Compound	Symmetry	System	Method	Result
tetragonal barium cobalt gallium germanide BaCoGaGe2	I4mm	-	r²SCAN	magnetic moment 0.00 μB/atom
hexagonal LiGa2SbSe2	P63mc	-	r2SCAN+rVV10	shear modulus μ 25 GPa; Young's modulus 63 GPa
monoclinic Ga15RhON15	Cm	-	HSE	calculated bandgap energy 1.95 eV
tetragonal titanium nitride Ti5N7	P4/mmm	-	r²SCAN	magnetic moment 0.00 μB/atom
rhombohedral copper scandium oxide	-	-	a search for surface states (r2SCAN)	calculated extent of unoccupied surface states into the band gap 0.00 eV; calculated in-gap extent of occupied surface states above the bulk VBM 0.09 eV; calculated total extent of surface states into the band gap 0.09 eV
CoSbS3	R-3	-	HSE	calculated bandgap energy 1.07 eV
monoclinic lanthanum gallium telluride LaGaTe2	P21/m	-	r2SCAN+rVV10	atomic volume 29.4 Å³ per atom
monoclinic cobalt germanide Co7Ge2	P21/m	(010) face	r²SCAN	work function 4.82 eV
tetragonal zirconium nitride Zr19N20	I4/m	-	r²SCAN	atomic volume 12.3 Å³ per atom
KHf2N3	I4/mmm	(100) surface	r²SCAN	specific surface energy 1.31 J/m^2
La4Si2PO8Cl	P21/m	(100) surface	HSE06, as a correction to r2SCAN	ionisation energy calculated with HSE06 4.39 eV; electron affinity χ calculated with HSE06 1.28 eV
orthorhombic cadmium gallium bromide CdGaBr3	Pnma	-	r2SCAN+rVV10	compression modulus 19 GPa
FrLi3Al8Sb4Te8	I-4m2	-	r2SCAN+D4	shear modulus μ 19 GPa; Young's modulus 48 GPa
cubic cobalt scandium oxide CoSc2O4	Fd-3m	-	r2SCAN+U+rVV10	atomic volume 11.9 Å³ per atom
CrFe2Pt4	I4/mmm	(107) surface, slab: large	r²SCAN	ΔE_O* (r2SCAN) -0.73 eV
rhombohedral TlIn11Hf2(BO3)14	R-3	(0001) face	r²SCAN	specific surface energy 1.01 J/m^2